First-principles data

| Formula | System | Theory | Surface preparation energy (distortion to the adsorption geometry) [eV] | Adsorbate contribution to the deformation energy [eV] | Interaction energy of adsorbate and substrate frozen in their adsorbed geometries [eV] | Nonlocal dispersion contribution to the adsorption energy [eV] |
|---|---|---|---|---|---|---|
| 2-butyne adsorbed on α-cristobalite SiO2(101) with 4.9 single silanols per nm² | undissociated, 0.61 molecules/nm² | r2SCAN+rVV10 | 0.10 | 0.00 | -0.68 | -0.21 |